With rMS-RPBEl, we obtain for a Rh dopant on a Co site in TiIrCo4 (F-43m) (sublattice concentration 1/16) (remark: doubtful: it includes the strain energy of another functional's geometry) an energy of substitution of 0.4 eV. Calculations on the GaAlB2P4(010) surface (Cm) (7.0 Å thin film) with BEEF-vdW yield a valence band maximum below the vacuum level of 5.7 eV. With r2SCAN+rVV10, we obtain for WTiMo2Se8 (Pmm2) an a-axis lattice constant of 3.335 Å, a b lattice parameter of 12.95 Å and a c of 5.813 Å. Calculations on the CaSn2(11-20) surface (R-3m) (6.6 Å thin film) with DFT-LDA yield a density of states within about 0.2 eV of the Fermi energy of 0.858 states/eV per atom. Calculations on a neutral vacant P site in K2CuP (Cmcm) (32-atom simulation cell) with DFT (r2SCAN) yield a total spin magnetic moment of the cell of 0.934 μ_B and a maximum local spin moment of 0.040 μ_B. With r2SCAN+SOC, we obtain for a Hf dopant on a Zr site in K2ZrTaO6 (Fm-3m) (sublattice concentration 1/4) an energy of substitution of -0.2 eV. With SCAN+rVV10, we obtain for the (100) surface of Ga3NP2 (I-4m2) (7.3 Å film) a valence band maximum below the vacuum level of 5.2 eV. Calculations on YInSe3 (R3m) with r2SCAN+D3(BJ) yield an electron effective mass of 0.19 mₑ. Calculations on a 2D sheet of Hf2PtS3Se3 (Cm) (1-layer) with MACE-MPA-0+D3(BJ) (machine-learned potential) yield an enthalpy of formation of -1.0 eV/atom. Calculations on the TiVZn4(110) surface (P4/mmm) (3.8 Å thin film) with WC (remark: doubtful) yield a density of states within about 0.2 eV of the Fermi energy of 0.805 states/eV per atom. Calculations on an Au dopant on a Cu site in PtAgCu2 (I4/mmm) (sublattice concentration 1/16) with vdW-DF2 (remark: doubtful: it includes the strain energy of another functional's geometry) yield an energy of substitution of 0.3 eV. Calculations on the MgHfIr2(110) surface (P4/mmm) (4.5 Å thin film) with PET-MAD-S 1.6 (machine-learned potential) yield a surface energy of 2.0 J m-2. Calculations on an Er dopant on a Sr site in Ruddlesden-Popper Sr2TiO4 (I4/mmm) (sublattice concentration 1/10) with DFT (PBEsol) yield an energy of substitution of -0.4 eV. Calculations on the half-Heusler TiIrAs(110) surface (F-43m) (8.3 Å thin film) with DFT (r2SCAN) yield a mean NN distance of 2.474 Å, a separation of the film's two opposite outermost atomic planes of 6.494 Å and a smallest interatomic separation of 2.401 Å. Calculations on a neutral vacant Pd site in Ca2PdCuAl4 (Amm2) (pure-element reservoirs, 32-atom supercell) with AM05 (remark: doubtful: it includes the strain energy of another functional's geometry) yield a formation energy of 2.8 eV. With hybrid DFT (HSE06), we obtain for a neutral vacant Se site (4-fold site) in RbKSe5 (Cm) (28-atom simulation cell) a calculated largest energy gap near the Fermi level of 1.344 eV.